Calculated properties

formula, symmetry, case, method, remark, result
Ga–O scission reaction between H₃PO₄ and a water-solvated gallium silicate cluster (Ga(OH)₂(H₂O)-OSi(OH)₃), -, "explicit solvation by 3 further H2O, 1 mol dm⁻³ etchant, mechanism in which the metal first coordinates the new ligand", LC-ωPBE-D3(BJ)/SMD//B3LYP-D4, "this method missed its lab check; in ωB97M-V/SMD it lies below a neighboring minimum, so is no barrier from that side; includes the metal's uptake of water; the metal may hold too few waters; forms with a further bridge, which can be much lower, were left out", "Gibbs energy of the first transition state relative to the separated reactants (Ga-O forms and H transfer, 25 °C) -2.4 kJ/mol; Gibbs energy of the third transition state relative to the separated reactants (H transfer, 25 °C) -28.1 kJ/mol"
one adsorbed H atom on the bare (110) surface of RuAl, -, -, transition-state theory on r2SCAN+rVV10 with rev-vdW-DF2's prefactor, this method missed its lab check on barriers; the program warned about an electronic state; the slab's magnetism may be an artefact, rate per path of hopping in the easiest direction (25 °C) 4.9e+06 s⁻¹; rate per path of hopping in the easiest direction (100 °C) 1e+08 s⁻¹; rate per path of hopping in the easiest direction (250 °C) 3.6e+09 s⁻¹; rate per path of hopping in the easiest direction (400 °C) 2.6e+10 s⁻¹
"dimerized Ge(100)-(2×1), θ(H) = 1 ML, one H on every dimer atom", -, "reaction Ge-H* + ZrCp(NMe2)3 → Ge-Zr(C5H5)(NMe2)2* + HNMe2 (ligand exchange on a hydrogen-ended surface), slab model with a 1.28 nm² lateral cell", r2SCAN+rVV10, -, zero-point correction to the activation barrier (from the adsorbed state) -0.04 eV; zero-point correction to the transition-state energy (relative to the separated reactants) -0.02 eV; zero-point correction to the adsorption energy before reaction 0.02 eV; zero-point correction to the reaction energy (from the separated reactants to the separated products) 0.12 eV
Ag₃Sn, "Pmmn, no. 59", "D0a, axes ordered b < c < a, [001] tension with all other stress components relaxed to zero", r²SCAN, -, "transverse strain (perpendicular to the load and to [100], at 1% tensile strain) -0.4 %; transverse strain (perpendicular to the load and to [100], at 2.5% tensile strain) -1.0 %; transverse strain (perpendicular to the load and to [100], at 5% tensile strain) -2.0 %; transverse strain (perpendicular to the load and to [100], at 7.5% tensile strain) -3.0 %; transverse strain (perpendicular to the load and to [100], at 10% tensile strain) -3.9 %; transverse strain (perpendicular to the load and to [100], at 12.5% tensile strain) -4.6 %"
4H-silicon carbide, "P6₃mc, no. 186", "vanadium incorporated on the silicon sublattice adjacent to sulfur incorporated on the carbon sublattice, minimum-energy configuration at every charge state", HSE, not checked against measurements, "relaxation volume (charge +1, Fermi level at the valence band top) 13.0 Å³; relaxation volume (charge +1, Fermi level at the conduction band bottom) 13.3 Å³; slope of the formation energy with tensile biaxial strain in the (001) plane (charge +1, Fermi level at the valence band top) -476 meV/%; slope of the formation energy with tensile strain under uniaxial stress along [100] (charge +1, Fermi level at the valence band top) -188 meV/%"
the reaction Al(CH3CH(CH2)CH3)3* → Al(CH3CH(CH2)CH3)2* + CH3CH(CH2)CH3* on Al/Cu-terminated θ-CuAl2(101), -, -, rev-vdW-DF2, this method missed its lab check, activation barrier from the adsorbed reactant 0.06 eV; energy of the transition state relative to the gas-phase reactant -1.07 eV
monoclinic HfO2, P21/c, "Ti on Hf's site next to interstitial Li, charge -1, spin 1, about C1 symmetry, nucleus: Ti with 7 O at 2.09 to 2.38 Å and 1 Li at 2.31 Å, part of the defect and with the most spin", HSE, "transition-metal guests' couplings missed their lab check; much of the isotropic part may be the PAW potential's error; the orbital term is left out, and may be large", principal ⁴⁷Ti hyperfine value (smallest in size) 32.6 MHz; principal ⁴⁷Ti hyperfine value (middle in size) 40.1 MHz; principal ⁴⁷Ti hyperfine value (largest in size) 45.0 MHz; core-polarization part of the isotropic ⁴⁷Ti hyperfine coupling 48.9 MHz
Zr on Mo's site beside an adatom of H in free-standing monolayer 2H-MoSe2, -, -, HSE, the same atoms are lower as another defect; not checked against measurements, "formation energy when neutral (from hcp Zr, H2 gas and bcc Mo) -0.27 eV"
hexagonal gallium nitride, -, "Li_{Ga}–F_{N}, charge +1, spin 1/2, about Cs symmetry, nucleus: Ga with 4 N at 1.92 to 1.96 Å, 1.95 Å from the atom with the most spin, mean of 2 alike", PBEsol on HSE06 geometries, -, quadrupole coupling eQVzz/h of ⁶⁹Ga 13.1 MHz; net spin on the atom (in its Voronoi cell) -0.002 electrons
CuAu-I ordered InGaAs2, P-4m2, "C on As's site next to C on As's site, an ordered alloy, in its lowest form at each charge", DD-r2SCAN, the pair may not be bound; not checked against measurements, transition level above valence band (+2/-2) 0.40 eV; pressure coefficient of the transition level's height above the valence band (+2/-2) -78 meV/GPa; pressure coefficient of the transition level's depth below the conduction band (+2/-2) 178 meV/GPa
free-standing (110)-cut membrane of rutile-structured GeO₂ (P42/mnm) comprising 4 cationic layers, -, "double-sided adsorption, 2 HCl per side per (2×1) cell of 36 Å²", r2SCAN+rVV10, not checked against measurements; sensitive to the arrangement of H; the k-mesh can miss a band edge, ionisation energy (mean of both faces) 6.29 eV; electron affinity (mean of both faces) 5.14 eV; calculated band gap (counting any surface states) 1.14 eV
CHOH* → HCO* + H* on Si-terminated HfSi(210) (b < c < a), -, -, harmonic transition-state theory on RPBE//rev-vdW-DF2, -, "log10 of the forward rate constant in s⁻¹ (200 °C) 6.1; log10 of the forward rate constant in s⁻¹ (300 °C) 7.3; log10 of the forward rate constant in s⁻¹ (400 °C) 8.1; log10 of the backward rate constant in s⁻¹ (300 °C, per site at unit coverages) 2.1"
Si₀.₅Ge₀.₅(100)(2×1) with one H per dimer atom, -, "etch step F2(g) → 2 F (together on its neighbour Si), with the surface's Ge-Si and Si-H parted, and Ge-H formed (the first reaction of F2 near the Ge-Si dimer bond of (*Si)2(*SiH)GeH), initial bond lengths at one Ge site: Ge–H 1.54 Å, Ge–Si 2.40, 2.41, 2.44 Å, cell area 1.22 nm²", RPBE//r2SCAN+rVV10, not checked against measurements; one random arrangement of the alloy; other bonds change too, reaction energy (from the separated reactants to the product) -6.62 eV
adsorbate-free Ir(111), -, "band of the torsion of CH3 bonded to N (mixed with the skeletal bend at Ti bonded to three Ir and three N; 5 modes per cell) at the reacting site after the step Ti(NMe2)4 → Ti(NMe2)3* + NMe2*, computational cell 1.0 nm² in area", r2SCAN+rVV10, such values missed their lab check in r2SCAN+rVV10; the product may have lower forms, harmonic wavenumber (intensity-weighted mean) 335 cm-1; harmonic wavenumber with D in place of H 293 cm-1
zinc blende gallium arsenide, -, "Cu_{Ga}–B_{Ga}, charge -1, Cs symmetry, local vibrational mode: the 2nd highest of 3", PBEsol at r2SCAN's lattice, -, "harmonic wavenumber (64-site cell, one k-point) 490 cm-1"
"Nd-doped m-ZrO₂ (P21/c), 6.25 cat% Nd, with 1.56% compensating O vacancies", -, "epitaxial constraint: polar phase (111), biaxial strain +2%, orientation of lowest energy for this phase, 1 SQS, Zr₃₀Nd₂O₆₃", HSE06 on r2SCAN+rVV10 geometries, not checked against measurements; 4f levels left out, highest filled level relative to the polar Pca21 film's (aligned at the anions) -0.17 eV; lowest empty level relative to the polar Pca21 film's (aligned at the anions) -0.05 eV